DFT results

WO3-doped In2O3 glass (14.8 mol% WO3) by r²SCAN+rVV10 (remark: a learned potential made the glass) → harmonic heat capacity (100 K) 0.162 J/(g K), harmonic heat capacity (150 K) 0.233 J/(g K), harmonic heat capacity (200 K) 0.286 J/(g K), harmonic heat capacity (250 K) 0.325 J/(g K), harmonic heat capacity (300 K) 0.352 J/(g K), harmonic heat capacity (400 K) 0.387 J/(g K)
Nb2O5–ZrO2–TeO2 glass (40.8 mol% Nb2O5, 25.4 mol% ZrO2, 33.8 mol% TeO2) by r²SCAN+rVV10 (remark: a learned potential made the glass) → harmonic heat capacity (500 K) 0.529 J/(g K), harmonic heat capacity (600 K) 0.547 J/(g K)
Nb2O5–Al2O3–TeO2 glass (22.2 mol% Nb2O5, 4.4 mol% Al2O3, 73.4 mol% TeO2) by r²SCAN+rVV10 (remark: a learned potential made the glass) → harmonic heat capacity (500 K) 0.489 J/(g K), harmonic heat capacity (600 K) 0.505 J/(g K)
SnO2–ZnO–Al2O3 glass (62.2 mol% SnO2, 34.2 mol% ZnO, 3.6 mol% Al2O3) by r²SCAN+rVV10 (remark: a learned potential made the glass) → harmonic heat capacity (500 K) 0.486 J/(g K), harmonic heat capacity (600 K) 0.502 J/(g K)
HfO2–Nb2O5 glass (87 mol% HfO2, 13 mol% Nb2O5) by r²SCAN+rVV10 (remark: a learned potential made the glass) → harmonic heat capacity (500 K) 0.359 J/(g K), harmonic heat capacity (600 K) 0.372 J/(g K)
amorphous Si59N36C5 at 2.618 g/cm³ by r²SCAN+rVV10 (remark: a learned potential made the glass) → harmonic heat capacity (100 K) 0.211 J/(g K), harmonic heat capacity (150 K) 0.376 J/(g K), harmonic heat capacity (200 K) 0.518 J/(g K), harmonic heat capacity (250 K) 0.632 J/(g K), harmonic heat capacity (300 K) 0.723 J/(g K), harmonic heat capacity (400 K) 0.851 J/(g K)
ZnO–MgO–In2O3–Ga2O3 glass (38.5 mol% ZnO, 37.3 mol% MgO, 18 mol% In2O3, 6.2 mol% Ga2O3) by r²SCAN+rVV10 (remark: a learned potential made the glass) → harmonic heat capacity (500 K) 0.571 J/(g K), harmonic heat capacity (600 K) 0.588 J/(g K)
ZnO–Ga2O3–ZrO2 glass (65.5 mol% ZnO, 17 mol% Ga2O3, 17.5 mol% ZrO2) by r²SCAN+rVV10 (remark: a learned potential made the glass) → harmonic heat capacity (500 K) 0.567 J/(g K), harmonic heat capacity (600 K) 0.584 J/(g K)
glassy W57Nb12Si31 (at.%) by r²SCAN (remark: a learned potential made the glass) → harmonic heat capacity (500 K) 0.193 J/(g K), harmonic heat capacity (600 K) 0.195 J/(g K)
La2O3–ZrO2–Ta2O5 glass (31.5 mol% La2O3, 46.2 mol% ZrO2, 22.3 mol% Ta2O5) by r²SCAN+rVV10 (remark: a learned potential made the glass) → harmonic heat capacity (100 K) 0.152 J/(g K), harmonic heat capacity (150 K) 0.223 J/(g K), harmonic heat capacity (200 K) 0.275 J/(g K), harmonic heat capacity (250 K) 0.314 J/(g K), harmonic heat capacity (300 K) 0.341 J/(g K), harmonic heat capacity (400 K) 0.375 J/(g K)
Hf0.71Al0.29O0.76N0.73 glass by r²SCAN+rVV10 (remark: a learned potential made the glass) → harmonic heat capacity (500 K) 0.346 J/(g K), harmonic heat capacity (600 K) 0.360 J/(g K)
glassy Co45Fe18Sc15B22 (at.%) by r²SCAN (remark: a learned potential made the glass) → harmonic heat capacity (100 K) 0.242 J/(g K), harmonic heat capacity (150 K) 0.343 J/(g K), harmonic heat capacity (200 K) 0.404 J/(g K), harmonic heat capacity (250 K) 0.442 J/(g K), harmonic heat capacity (300 K) 0.468 J/(g K), harmonic heat capacity (400 K) 0.498 J/(g K)
Ge40Te8Se52 glass (at.%) by r²SCAN+rVV10 (remark: a learned potential made the glass) → harmonic heat capacity (100 K) 0.216 J/(g K), harmonic heat capacity (150 K) 0.258 J/(g K), harmonic heat capacity (200 K) 0.278 J/(g K), harmonic heat capacity (250 K) 0.289 J/(g K), harmonic heat capacity (300 K) 0.295 J/(g K), harmonic heat capacity (400 K) 0.301 J/(g K)
C81H19 glass (3.125 g/cm3) by r²SCAN+rVV10 (remark: a learned potential made the glass; the glass is under strong stress) → harmonic heat capacity (500 K) 1.26 J/(g K), harmonic heat capacity (600 K) 1.49 J/(g K)
amorphous Si41B34Ca25 oxide by r²SCAN+rVV10 (remark: a learned potential made the glass) → harmonic heat capacity (500 K) 0.998 J/(g K), harmonic heat capacity (600 K) 1.06 J/(g K)
SiO2–Al2O3–Y2O3 glass (68.4 mol% SiO2, 19.7 mol% Al2O3, 11.8 mol% Y2O3) by r²SCAN+rVV10 (remark: a learned potential made the glass) → harmonic heat capacity (100 K) 0.234 J/(g K), harmonic heat capacity (150 K) 0.371 J/(g K), harmonic heat capacity (200 K) 0.486 J/(g K), harmonic heat capacity (250 K) 0.579 J/(g K), harmonic heat capacity (300 K) 0.655 J/(g K), harmonic heat capacity (400 K) 0.766 J/(g K)
Ge28As41Te24Se7 glass (at.%) by r²SCAN+rVV10 (remark: a learned potential made the glass) → harmonic heat capacity (500 K) 0.281 J/(g K), harmonic heat capacity (600 K) 0.283 J/(g K)
glassy Cu71Zr29 (at.%) by r²SCAN (remark: a learned potential made the glass) → harmonic heat capacity (500 K) 0.342 J/(g K), harmonic heat capacity (600 K) 0.344 J/(g K)
SnO2-In2O3 glass (molar ratio 78:22) by r²SCAN+rVV10 (remark: a learned potential made the glass) → harmonic heat capacity (100 K) 0.158 J/(g K), harmonic heat capacity (150 K) 0.233 J/(g K), harmonic heat capacity (200 K) 0.292 J/(g K), harmonic heat capacity (250 K) 0.336 J/(g K), harmonic heat capacity (300 K) 0.368 J/(g K), harmonic heat capacity (400 K) 0.408 J/(g K)
Sb52Te48 glass (at.%) by r²SCAN+rVV10 (remark: a learned potential made the glass) → harmonic heat capacity (100 K) 0.170 J/(g K), harmonic heat capacity (150 K) 0.185 J/(g K), harmonic heat capacity (200 K) 0.192 J/(g K), harmonic heat capacity (250 K) 0.195 J/(g K), harmonic heat capacity (300 K) 0.196 J/(g K), harmonic heat capacity (400 K) 0.198 J/(g K)
ZnO–SnO2–Al2O3 glass (70.5 mol% ZnO, 25.9 mol% SnO2, 3.6 mol% Al2O3) by r²SCAN+rVV10 (remark: a learned potential made the glass) → harmonic heat capacity (500 K) 0.533 J/(g K), harmonic heat capacity (600 K) 0.549 J/(g K)
amorphous Ga71Mg29 oxide by r²SCAN+rVV10 (remark: a learned potential made the glass) → harmonic heat capacity (100 K) 0.217 J/(g K), harmonic heat capacity (150 K) 0.336 J/(g K), harmonic heat capacity (200 K) 0.430 J/(g K), harmonic heat capacity (250 K) 0.501 J/(g K), harmonic heat capacity (300 K) 0.554 J/(g K), harmonic heat capacity (400 K) 0.623 J/(g K)
Ga2O3–In2O3–ZnO–SiO2 glass (49.2 mol% Ga2O3, 12.1 mol% In2O3, 21 mol% ZnO, 17.7 mol% SiO2) by r²SCAN+rVV10 (remark: a learned potential made the glass) → harmonic heat capacity (500 K) 0.571 J/(g K), harmonic heat capacity (600 K) 0.593 J/(g K)
amorphous Ge12Sb11Te72Se5 by r²SCAN+rVV10 (remark: a learned potential made the glass) → harmonic heat capacity (500 K) 0.210 J/(g K), harmonic heat capacity (600 K) 0.210 J/(g K)